Simulation summary

1. CuRaB2O5 (C2, No. 5), gold dopant on a copper site (Au_{Cu}), sublattice concentration 1/6: GAM (remark: doubtful: the moment doesn't fit the electron count, so bands are partly filled on this k-mesh) calculated largest energy gap near the Fermi level 1.912 eV, calculated gap between the highest occupied and lowest unoccupied levels 0.000 eV
2. ScY3O6 (R-3, No. 148), hafnium dopant on an yttrium site (Hf_{Y}), sublattice concentration 1/12: B3LYP calculated largest energy gap near the Fermi level 4.620 eV, calculated gap between the highest occupied and lowest unoccupied levels 1.461 eV, net spin magnetic moment per cell 1 μ_B, highest spin moment of any atom 0.206 μ_B
3. ZrSHCl (R3m, No. 160), neutral chlorine monovacancy (V_{Cl}), 28 atoms per supercell: HSE06+D3(BJ) (remark: doubtful) calculated largest energy gap near the Fermi level 0.915 eV
4. double perovskite Ca3TeO6: HISS calculated largest energy gap near the Fermi level 6.827 eV, calculated gap between the highest occupied and lowest unoccupied levels 6.827 eV
5. PdRb2Se2 (Immm, No. 71), cesium dopant on a rubidium site (Cs_{Rb}), sublattice concentration 1/16: HSE06 calculated largest energy gap near the Fermi level 1.798 eV, calculated gap between the highest occupied and lowest unoccupied levels 1.798 eV
6. Cu2ZnSnO4 (C2/m), neutral Zn vacancy, 32-atom cell: DD-RSH-CAM (remark: doubtful) calculated largest energy gap near the Fermi level 0.987 eV
7. Al2Ga3B3P8 (P222, No. 16), silicon dopant on a gallium site (Si_{Ga}) (site 2 of 2), sublattice concentration 1/6: PBEsol calculated largest energy gap near the Fermi level 0.621 eV, calculated gap between the highest occupied and lowest unoccupied levels 0.000 eV
8. orthorhombic TaLaO4, carbon dopant on an oxygen site (C_{O}) (site 1 of 4), 12.5% C doping: LAK calculated largest energy gap near the Fermi level 0.824 eV, calculated gap between the highest occupied and lowest unoccupied levels 0.824 eV